Simulation summary

Formula & System & Functional & Remark & log10 k$_{fwd}$ (s⁻¹) at 200 °C & log10 k$_{fwd}$ (s⁻¹) at 300 °C & log10 k$_{fwd}$ (s⁻¹) at 400 °C & Common logarithm of the rate constant of the back reaction in s⁻¹ per site, at 300 °C and unit coverages & log10 of the fraction of gas-phase collisions with the surface that lead to reaction at 300 °C \\
\hline
the reaction Al(iPr-amd)Cl2* → AlCl2* + iPr-amd* on Al-terminated θ-CuAl2(001) & iPr-amd: N,N'-diisopropylacetamidinate & harmonic transition-state theory on rev-vdW-DF2 & this method missed its lab check on barriers & 3.8 & 5.6 & 6.9 & 2.5 & -5.1 \\